Calculated properties

Q: What does r2SCAN give for P substituting for O (6-fold site) in SrCu2O3 [Cmmm] (1 in 18)?
A: The density of states within about 0.4 eV of the Fermi level is 0.313 states/eV per atom.

Task: estimate the r2SCAN-L result for ordered PtS₀.₂Se₁.₈ [P3m1, No. 156] (remark: doubtful).
Answer: density of states within about 0.4 eV of the Fermi level 0.228 states/eV per atom

Task: estimate the HISS result for the PtIn₅(100) surface [P2₁/m, No. 11] (d_slab = 12.5 Å).
Answer: density of states within about 0.4 eV of the Fermi level 0.326 states/eV per atom

Q: What does PBEsol give for the point defect Sn_Ta× (6-fold site) in Ta₄B₃Sn [P6₃/mmc, No. 194] (supercell of 48 atoms)?
A: The density of states within about 0.4 eV of the Fermi level is 0.281 states/eV per atom.

Q: What does r2SCAN+rVV10 give for the point defect Fe_Ni (site 3 of 3) in MoNi₅ [Cmmm, No. 65] (on 1 of 30 sublattice sites)?
A: The density of states within about 0.4 eV of the Fermi level is 0.983 states/eV per atom, the spin polarisation near the Fermi level is -10.66 %, the net spin moment of the cell is 4.573 μB and the largest spin moment on one atom is 2.993 μB.

Q: What does r2SCAN give for the point defect V_Fe× (site 2 of 4) in Fe₁₃Ir₃ [P4/mmm, No. 123] (supercell of 32 atoms)?
A: The density of states within about 0.4 eV of the Fermi level is 0.542 states/eV per atom, the spin polarisation near the Fermi level is -35.71 %, the net spin moment of the cell is 75.94 μB and the largest spin moment on one atom is 3.119 μB.

Task: estimate the HSE06 result for the point defect Ag_Co (14-fold site) in RuCo₂Ni₂Al₅ [Cm, No. 8] (on 1 of 6 sublattice sites).
Answer: density of states within about 0.4 eV of the Fermi level 0.176 states/eV per atom, spin polarisation near the Fermi level 16.95 %, net spin moment of the cell 6.901 μB and largest spin moment on one atom 1.553 μB

Task: estimate the TPSS result for Zr₅In₃ [P6₃/mcm, No. 193].
Answer: density of states within about 0.4 eV of the Fermi level 1.064 states/eV per atom

Q: What does PBEsol give for the point defect Si_As in La₄SnAsS₂ [P2/m, No. 10] (on 1 of 4 sublattice sites)?
A: The density of states within about 0.4 eV of the Fermi level is 0.411 states/eV per atom.

Q: What does PBEsol give for Y8ZnAs3Te4 [R-3m]?
A: The density of states within about 0.4 eV of the Fermi level is 0.432 states/eV per atom.

Q: What does r2SCAN give for the point defect V_Ir× (next to 1 Co, 8 Ir and 3 Ni) in Ir₆CoNi [C2/m, No. 12] (supercell of 32 atoms)?
A: The density of states within about 0.4 eV of the Fermi level is 0.988 states/eV per atom, the spin polarisation near the Fermi level is -12.92 %, the net spin moment of the cell is 14.45 μB and the largest spin moment on one atom is 2.057 μB.

Q: What does LDA give for WTiMo₂Se₇S [P1, No. 1] (distant pair)?
A: The density of states within about 0.4 eV of the Fermi level is 0.386 states/eV per atom.

Task: estimate the optB88-vdW result for a neutral Ru-on-W antisite in WRu3Ge4 [R3] (32-atom cell).
Answer: density of states within about 0.4 eV of the Fermi level 0.621 states/eV per atom

Q: What does AM05 give for the point defect Al_Sn (4-fold site) in BaIr₂Sn₂ [Cmme, No. 67] (on 1 of 12 sublattice sites)?
A: The density of states within about 0.4 eV of the Fermi level is 0.579 states/eV per atom.

Q: What does LDA give for YSc₂S₃ [P3̄m1, No. 164]?
A: The density of states within about 0.4 eV of the Fermi level is 0.525 states/eV per atom.

Task: estimate the r2SCAN+SOC result for RuPt8 [I4/mmm].
Answer: density of states within about 0.4 eV of the Fermi level 1.375 states/eV per atom